With DFT-PBEsol, we obtain for GaHfGe (#74) a density of electronic states g(E) within roughly 0.2 eV on either side of the Fermi level of 0.572 states/eV per atom, a free-carrier plasma energy averaged over all directions of 5.109 eV and a bulk resistivity × MFP, directional mean of 10.27 10⁻¹⁶ Ω m².
With DFT-PBEsol, we obtain for Cu3Ni (#221) a formation energy of 0.0 eV per atom.
With DFT-PBEsol, we obtain for MgAl2Te4 (P-42m) a shear modulus (VRH average) of 15.10 GPa, a Young's modulus (Voigt–Reuss–Hill average) of 39.12 GPa, a C11 of 48.76 GPa, a C12 of 34.85 GPa and a C13 of 21.41 GPa.
With r2SCAN+rVV10, we obtain for SnFeRuZr (#216) (+0.8% uniaxial strain along [110]) a V/N of 16 Å^3/atom.
With DFT-r2SCAN, we obtain for lutetium(III) selenide (Lu2Se3) (#15) a calculated minimum direct energy gap of 1.744 eV.
Calculations on ordered InP0.25As0.75 (#121) with AK13 yield a directionally averaged hole effective mass (harmonic mean) of 0.152 m_e.
With DFT-PBEsol, we obtain for Mg3SnSeTe3 (#25) a conduction-band effective mass of 0.46 m_e.
Calculations on InSnAu2Sb (#156) with rVV10 yield a formation energy of -0.1 eV per atom.
Calculations on PbLaS2F (P4/nmm) with DFT-PBEsol (remark: without LO-TO splitting) yield a highest optical phonon frequency at Γ of 340 cm^-1.
Calculations on PtLi2S2 (#36) with DFT-PBEsol yield a polycrystalline shear wave velocity of 1.560 km/s and a θD from the mean sound velocity of 207.9 K.
With DFT-PBEsol, we obtain for IrSbP (#14) (+3% biaxial strain in the (001) plane) (remark: doubtful) a low-frequency dielectric constant of 30.
With GAM, we obtain for ordered Hf0.5Ti0.5S2 (#31) a conduction-band effective mass of 1.21 m_e.
With rev-vdW-DF2, we obtain for SrGeNb2O8 (#12) (-2% biaxial strain in the (001) plane) a V/N of 15 Å^3/atom.
With DFT-PBEsol, we obtain for RuLaAsO (#129) a formation energy of -1.9 eV per atom.
With optB88-vdW, we obtain for Ge7S2Se2Te3 (#12) a formation energy of -0.2 eV per atom.
Calculations on Pt4HfSe9Te (#156) with rVV10 yield a V/N of 23 Å^3/atom.